DFT results

4H polytype SiC(11-20), adsorbed F coverage 3.7 nm⁻² on the initially clean surface (in-plane supercell area: 1.07 nm2) was studied in r2SCAN+rVV10 (remark: from a provisional projection), where its pre-modification mean ICOHP of the back bonds to C that survive, at surface Si that becomes bonded to 1 added F equals -8.46 eV and its avg. ICOHP (Si–C back bonds, intact), after modification, surface Si bound to 1 added F equals -7.66 eV.